First-principles data

1. Cu₃Hf₅In₃Pt₂Sn₂ [C2]: r²SCAN+rVV10 formation energy -0.56 eV/atom